Simulation summary

freestanding ZrO2 membrane with (100) faces and 6 cation layers, derived from the tetragonal P42/nmc polymorph, indexed on a 3.6 × 3.6 × 5.2 Å cell, bare; one-shot HSE06 on r²SCAN+rVV10 orbitals and geometries (remark: not checked against measurements; the film left that phase as it relaxed, and what it became depends on the search); excess energy per surface area (mean of both faces, relative to the crystal) 1.129 J/m²; energy relative to the bulk monoclinic (P21/c) phase 536.1 meV per cation
polar o-phase (Pca21) Hf0.5Zr0.5O2 (011) film with 8 layers of metal ions and vacuum on both sides, polar axis c, Hf and Zr in alternate planes, with 1 × (O replaced by NH) on each face per 37 Å² cell, faces named by its polarization as cut; r²SCAN+rVV10 (remark: not checked against measurements; the film left that phase as it relaxed, and what it became depends on the search); excess energy per surface area (mean of both faces, relative to the crystal and free NH3 and H2O at 0 K) 2.192 J/m²; energy relative to the bulk monoclinic (P21/c) phase and free NH3 and H2O at 0 K 679.7 meV per cation
substrate-free film of 6 cation layers cut parallel to (0001) from a wurtzite-type AlN crystal (P63mc), 2×2 cell, with 2 × (F⁻ added on the positive face and H⁺ added on the negative face) per 33 Å² cell; LDA on r²SCAN+rVV10 geometries (remark: not checked against measurements; includes the effect of the field from its faces' net charge); excess energy per surface area (mean of both faces, relative to the crystal and free HF at 0 K) 0.784 J/m²; energy relative to the bulk wurtzite (P63mc) phase and free HF at 0 K 135.8 meV per cation; energy change from the bare film (per pair of charges put on the faces, taking up HF, negative if favorable) -6.088 eV
polar o-phase (Pca21) HfO2 (011) film with 8 layers of metal ions and vacuum on both sides, polar axis c, with 3 HF taken up on each face per 37 Å² cell; r²SCAN on r²SCAN+rVV10 geometries (remark: not checked against measurements; includes the effect of the field from its faces' net charge); excess energy per surface area (mean of both faces, relative to the crystal and free HF at 0 K) -0.774 J/m²; energy relative to the bulk monoclinic (P21/c) phase and free HF at 0 K -162.6 meV per cation
substrate-free film of 2 cation layers cut parallel to (10-10) from a wurtzite-type GaN crystal (P63mc), bare; one-shot HSE06 on r²SCAN+rVV10 orbitals and geometries (remark: not checked against measurements; the film left that phase as it relaxed, and what it became depends on the search); excess energy per surface area (mean of both faces, relative to the crystal) 1.525 J/m²; energy relative to the bulk wurtzite (P63mc) phase 786.2 meV per cation